Calculated properties

ordered Sc$_{2}$Hf$_{0.5}$Ti$_{0.5}$Ir$_{3}$ (C2/m), (100) biaxial strain, ε$_{∥}$ = +1%, ε$_{⊥}$ = 0 by r2SCAN+SOC → near-Fermi-level density of states (DOS, window half-width ≈ 0.4 eV) 0.445 states/eV per atom